Calculated properties

Formula & System & Functional & Remark & Work function φ [eV] \\
\hline
SnV2S6 & 2D sheet, constrained to the SnPt2S6 lattice & GGA-PBEsol & doubtful & 5.9 \\
nickel monotelluride (NiTe) & 2D sheet & GGA-PBEsol & - & 4.4 \\